formula; space group; functional; mass density [g/cm^3]; decomposition energy (negative if stable) [meV/atom]; atomization energy per atom [eV atom⁻¹]; measured
Cu3GaAl10O18; P1; r2SCAN; 4.36; 51; 5.95; -
Nb2O5; Pmmn; r2SCAN; 4.49; 9; 6.75; Nb2O5 (phase not stated): density 4.47 g/cm³ (theoretical (fully dense)), cohesive energy 6.85 eV per atom (atomization enthalpy at 298 K, from measured heats, thermochemical cycle)
ZrO2; Pnma; r2SCAN; 4.74; 144; 7.39; "ZrO2 (monoclinic, P21/c): cohesive energy 7.63 eV per atom (atomization enthalpy at 298 K, thermochemical cycle); ZrO2 (phase not stated): density 5.75 g/cm³ (ceramic, listed as bulk density)"
Rb2HgCd2Te4; Ibam; r2SCAN+rVV10; 5.65; 14; 2.41; -